Calculations on Gd(CN2)F in Cmcm, no. 63 with derived from harmonic phonons (r2SCAN, with PBEsol's Born charges) yield a r2SCAN harmonic volumetric specific heat at 298 K of 2.44 MJ/(m³·K).
Calculations on Rh4Hg3Sn in Im-3m with isotropic Eliashberg theory in PBEsol yield a Tc (isotropic Migdal–Eliashberg) of 0.0 K.
With r2SCAN+rVV10, we obtain for CuSi2P3 in Cc, no. 9 a calculated energy band gap of 0.49 eV.
Calculations on Y4Ir3 in I-43d, no. 220 with PBE yield a V/N of 22.7 Å³ per atom.
Calculations on Tl2SrCl4 in I4/mmm, no. 139 with r2SCAN, of the electrons alone yield an index of refraction of 1.927 and a Δn of 0.084.
With r2SCAN, we obtain for NaBaPO4 in P3m1, no. 156 a theoretical density of 4.29 g/cm³, a ΔE vs. competing phases of -4 meV per atom and an energy of cohesion of 5.41 eV/atom. Measurements on NaBaPO4 (phase not stated) find a density of 4.27 g/cm³ (Eu-doped).
With r2SCAN, we obtain for K2NaAlF6 in Fm-3m, no. 225 a theoretical density of 3.04 g/cm³, a ΔE vs. competing phases of -47 meV per atom and an energy of cohesion of 4.64 eV/atom. Measurements on it find a density of 2.99 g/cm³ (elpasolite, given as specific gravity).
Calculations on KNaCu4S4 in P2/m, no. 10 with rev-vdW-DF2 yield a magnetization M of 0.00 μB per atom.
Calculations on alumotantite (AlTaO4) with r2SCAN yield a static dielectric constant of 33.0.
With r2SCAN, we obtain for Hf2NiP in P2_1/m, no. 11 a theoretical density of 11.53 g/cm³, a ΔE vs. competing phases of -54 meV per atom, an energy of cohesion of 6.23 eV/atom and a DOS at the Fermi level of 0.51 per eV per atom.
With r2SCAN, of the electrons alone, at long wavelengths, we obtain for RbLi2LaF6 in P4/mmm an index of refraction of 1.569 and a Δn of 0.047.
Calculations on CdI2-type SnSe2 with a calculation of effective masses (r2SCAN on HSE06+D3's structure, without spin-orbit coupling) yield a ⟨mh*⟩ of 0.63 mₑ, an electron DOS mass of 1.06 mₑ, a smallest principal value of the conduction-band effective mass tensor of 0.29 mₑ, an electron effective mass in the heaviest direction of 0.30 mₑ, an energy separation to the next conduction band at the CBM of 3.80 eV and a DOS effective mass md* for holes of 2.80 mₑ. In experiments on SnSe2 (P-3m1), the electron mass is 0.4 m_e (trigonal).
Calculations on LuGeF7 in P63/m with r2SCAN yield a formation enthalpy of -3.41 eV/atom.
Calculations on Os2Be7Si2B in R3m, no. 160 with r2SCAN yield a resistivity ρ at 300 K of 71.0 μΩ·cm.
Calculations on Li2TiO3 in Imm2, no. 44 with r2SCAN yield a magnetization M of 0.00 μB per atom.
Calculations on rhombohedral PrAlO3 with a learned potential, quasi-harmonic to first order, on a structure that the potential relaxed and DFT didn't yield an orientationally averaged coefficient of linear thermal expansion α at 300 K from a machine-learned interatomic potential of 7.8 ×10⁻⁶ K⁻¹, a MLIP-predicted mean CLTE, 300 K to 1000 K of 9.4 ×10⁻⁶ K⁻¹, a Grüneisen parameter γ at 300 K (MLIP) of 1.63, a MLIP-predicted isochoric thermal pressure coefficient at 300 K of 4.75 MPa/K, a MLIP-predicted coefficient of thermal expansion αa at 300 K of 5.5 ×10⁻⁶ K⁻¹ and an αb (300 K, MLIP) of 5.5 ×10⁻⁶ K⁻¹.